Simulation summary

rev-vdW-DF2 gives the reaction Ru(PhEt)(chd)* → Ru(cyclo[C(CHCH3)CHCHCHCHCH])(chd)* + H* on Ru(10-11) (PhEt: ethylbenzene, chd: 1,3-cyclohexadiene) a r(C···H) of the scissile bond in the transition structure of 1.45 angstrom, a rigid-slab imaginary frequency at the first-order saddle point, given as a positive number of 726 1/cm, a q<sub>Bader</sub>(ads) at the TS of -0.35 e and a ZPE correction to E<sub>a</sub>,fwd of -0.18 eV. rev-vdW-DF2 predicts that the reaction RhCp(CO)2* → Rh(cyclo[CCHCHCHCH])(CO)2* + H* on Rh(211) (remark: the barrier may be too low, as DFT didn't follow the whole path; it probably has a faster way to split) has a r(C···H) of the scissile bond in the transition structure of 1.79 angstrom, a rigid-slab imaginary frequency at the first-order saddle point, given as a positive number of 451 1/cm, a q<sub>Bader</sub>(ads) at the TS of -0.45 e and a ZPE correction to E<sub>a</sub>,fwd of -0.11 eV. rev-vdW-DF2 predicts that the reaction CH<sub>3</sub>C(CH)O* + O* → CH<sub>3</sub>C(C)O* + OH* on the Mo(321) surface has a r(C···H) of the scissile bond in the transition structure of 1.53 angstrom, a hydrogen-oxygen distance in the activated complex (bond being formed) of 1.25 angstrom, a rigid-slab imaginary frequency at the first-order saddle point, given as a positive number of 1447 1/cm, a q<sub>Bader</sub>(ads) at the TS of -2.26 e and a ZPE correction to E<sub>a</sub>,fwd of -0.16 eV. rev-vdW-DF2 predicts that N(CH<sub>3</sub>)<sub>2</sub>* → CH<sub>3</sub>NCH<sub>2</sub>* + H* on Ir(111) has a r(C···H) of the scissile bond in the transition structure of 1.40 angstrom, a rigid-slab imaginary frequency at the first-order saddle point, given as a positive number of 632 1/cm, a q<sub>Bader</sub>(ads) at the TS of -0.13 e and a ZPE correction to E<sub>a</sub>,fwd of -0.11 eV. rev-vdW-DF2 gives the reaction CH2N* → HCN* + H* on Al/Ni-terminated NiAl(110) a r(C···H) of the scissile bond in the transition structure of 1.49 angstrom, a rigid-slab imaginary frequency at the first-order saddle point, given as a positive number of 763 1/cm, a q<sub>Bader</sub>(ads) at the TS of -1.69 e and a ZPE correction to E<sub>a</sub>,fwd of -0.17 eV. rev-vdW-DF2 predicts that the reaction Co(acac)* → Co(CH3C(O)CHC(CH2)O)* + H* on Co/Si-terminated CoSi(100) (acac: acetylacetonate) has a r(C···H) of the scissile bond in the transition structure of 1.56 angstrom, a rigid-slab imaginary frequency at the first-order saddle point, given as a positive number of 649 1/cm, a q<sub>Bader</sub>(ads) at the TS of -1.06 e and a ZPE correction to E<sub>a</sub>,fwd of -0.12 eV. rev-vdW-DF2 gives the reaction CH3N(CH3)CH2CHN(CH2)CH3* → CH3N(CH3)CH2CHN(CH2)CH2* + H* on Si-terminated NiSi2(111) (remark: the barrier may be too low, as DFT didn't follow the whole path) a r(C···H) of the scissile bond in the transition structure of 1.84 angstrom, a rigid-slab imaginary frequency at the first-order saddle point, given as a positive number of 311 1/cm, a q<sub>Bader</sub>(ads) at the TS of -1.21 e and a ZPE correction to E<sub>a</sub>,fwd of -0.13 eV. rev-vdW-DF2 predicts that CH<sub>2</sub>N(a) → HCN(a) + H(a) on the Si-terminated (110) face of Mo<sub>3</sub>Si has a r(C···H) of the scissile bond in the transition structure of 1.68 angstrom, a rigid-slab imaginary frequency at the first-order saddle point, given as a positive number of 821 1/cm, a q<sub>Bader</sub>(ads) at the TS of -1.82 e and a ZPE correction to E<sub>a</sub>,fwd of -0.17 eV. rev-vdW-DF2 gives the reaction CH<sub>2</sub>NCHC(CH<sub>2</sub>)O* + O* → CH<sub>2</sub>C(O)CHNCH* + OH* on the Cu(111) surface a r(C···H) of the scissile bond in the transition structure of 1.45 angstrom, a hydrogen-oxygen distance in the activated complex (bond being formed) of 1.22 angstrom, a rigid-slab imaginary frequency at the first-order saddle point, given as a positive number of 1428 1/cm, a q<sub>Bader</sub>(ads) at the TS of -1.75 e and a ZPE correction to E<sub>a</sub>,fwd of -0.17 eV. rev-vdW-DF2 gives dissociation of adsorbed CH<sub>3</sub>CHCH<sub>2</sub> into CH<sub>3</sub>CHCH* and H* on Si-terminated t-MoSi<sub>2</sub>(112) (tetragonal) (remark: the surface itself rearranges) a r(C···H) of the scissile bond in the transition structure of 1.78 angstrom, a rigid-slab imaginary frequency at the first-order saddle point, given as a positive number of 667 1/cm, a q<sub>Bader</sub>(ads) at the TS of -1.68 e and a ZPE correction to E<sub>a</sub>,fwd of -0.18 eV.